First-principles data

RuCdIn₂ (P4₂/mnm, #136) by r2SCAN+rVV10 -> E_f -0.10 eV/atom
SrSn₃Te₄ (P4/mmm, #123) by r2SCAN+rVV10 -> E_f -0.69 eV/atom
Nb₈Rh₂₃Ag (P4/mmm, #123) by r2SCAN meta-GGA -> crystal density 11.48 g cm⁻³, formation energy ΔE_cp relative to the most competing phases 34 meV atom⁻¹, cohesive energy of the solid 6.13 eV/atom, Fermi-level density of states 0.56 per eV per atom
Ra₃MoN₄ (Pbca, #61) by r2SCAN meta-GGA -> crystal density 7.44 g cm⁻³, formation energy ΔE_cp relative to the most competing phases -58 meV atom⁻¹, cohesive energy of the solid 4.57 eV/atom
KAgTe (P6₃/mmc, #194) by HSE06 hybrid DFT -> calculated bandgap 1.35 eV
SmInS₃ (Pnma, #62) by r2SCAN meta-GGA (remark: 4f levels left out) -> calculated bandgap 1.19 eV
Sr₄HfO₆ (R-3c, #167), neutral vacant oxygen site (Vac_O) by r2SCAN meta-GGA -> change in net magnetic moment per vacancy 0.00 μB
GdWSi (P4/nmm) by r2SCAN meta-GGA -> crystal density 10.34 g cm⁻³, formation energy ΔE_cp relative to the most competing phases 106 meV atom⁻¹, cohesive energy of the solid 6.02 eV/atom, Fermi-level density of states 0.45 per eV per atom